Computed values

DFT (r2SCAN) gives ZnAlGe2As4 in Fmm2 a nearest neighbours (Zn–As) of 2.44 Å, a nearest neighbours (Al–As) of 2.45 Å and a nearest neighbours (Ge–As) of 2.48 Å.